Calculated properties

Task: estimate the GGA-PBEsol result for SnSi3C2Ge2 (space group Cmm2).
Answer: formation energy 0.35 eV per atom

Q: What does PET-OMAD-S (machine-learned potential) give for WMoO6 (space group Cmm2) (+3% uniaxial strain along [001])?
A: The volume is 14.1 Å³ per atom.

In experiments on YNbO4 (C2/c) at ambient pressure, the band gap is 4.1 eV.
Task: estimate the GW (G0W0@PBE) result for yttrium orthoniobate (YNbO4) (space group #115) (at a pressure of 4 GPa).
Answer: calculated smallest direct gap 3.149 eV

Task: estimate the PET-OMat-S (machine-learned potential) result for Sb2S2Te (space group #139) (at a pressure of 2 GPa).
Answer: volume 24.9 Å³ per atom

Task: estimate the revPBE result for BaPbZr2O6 (space group #123) (-1.5% axial strain in the [110] direction) (remark: doubtful).
Answer: electron effective mass 0.52 electron masses

Q: What does MACE-MPA-0 (machine-learned potential) give for ordered Na0.5Li0.5NbO3 (space group #155)?
A: The volume is 11.8 Å³ per atom.

Q: What does GGA-PBEsol give for L12 ScPd3 (space group Pm-3m) (on the lattice of LuPd3)?
A: The mean distance to the nearest neighbour is 2.845 Å and the mean distance from the Sc site to its 12 nearest neighbours is 2.845 Å.

Q: What does PBE+U give for SrMn4O8 (space group R-3m)?
A: The magnetic moment is 1.08 μB per atom.